We ran r²SCAN+rVV10 on an O atom (in C8H19HfO3; bonded to C and Hf) of the adsorbed product of the step O-Hf(OtBu)3* + H2O → O-Hf(OH)(OtBu)2* + tBuOH (earlier: Hf(OtBu)4 binds at O-H and loses OtBu as tBuOH) on hydroxylated monoclinic HfO2 (-111) facet with 2.3 terminal OH and 2.3 μ-OH groups per nm² (surface coverage 0.76 nm⁻²) (remark: the product may have lower forms) and found that its length of the O–C bond is 1.42 Å, its length of the O–Hf bond is 1.94 Å and its height above the topmost non-hydrogen atom of the adsorbate-free surface is 2.6 Å.